Crystal & Space group & Theory & avg. distance from Co to its 6 NNs [angstrom] & avg. distance from Fe to its 6 NNs [angstrom] \\
\hline
Hf4Mn2Fe5Co & C2/m & DFT (PBEsol) & 2.430 & 2.428 \\